DFT results

Calculations on Cu-for-Ti substitution in amorphous Ti38B25N37 (averaged over sites) with r2SCAN meta-GGA (remark: a learned potential made the glass) yield a net Bader charge of Cu of 0.42 e, a QTAIM atomic volume of Cu of 12.1 Å^3, a local magnetic moment of Cu of 0.0 μB and a separation of the copper atom from its closest neighbor of 1.99 angstrom. With r2SCAN on r2SCAN+rVV10 geometries, we obtain for a surface Cu atom (bonded to 9 Cu, and to O of the adsorbate; 0.1 Å above the adsorbate-free surface's top heavy atom; one of 2 alike) beside reacted SO2Cl2 (split into O2S (on Cu) and 2 × Cl (on Cu)) on bare Cu(111) (coverage 1.14 per nm²) (remark: other products may be lower) a Bader atomic charge q(Cu) in the electronic ground state of 0.18 e and a Q_Bader of Cu (final state, incl. core-hole charge) of 0.68 e.